First-principles data

HfTaC₂ in P4/mmm | PBE | formation energy: -0.84 eV per atom
CrI3, sheet, +3% biaxial strain in its plane | WC | E_vac − E_VBM: 5.79 eV
Ta₃TiSi₈ in C222 | WC | density of states within about 0.4 eV of the Fermi energy: 0.314 states/eV per atom
GeHfCSn in P3m1 | rev-vdW-DF2 | D_calc: 7.941 g/cm³ | average nearest-neighbor distance ⟨d_NN⟩: 2.351 Å | length of lattice vector a: 3.457 Å | c-axis lattice parameter: 15.43 Å | Hf-site bond distance averaged over the first neighbor shell: 2.538 Å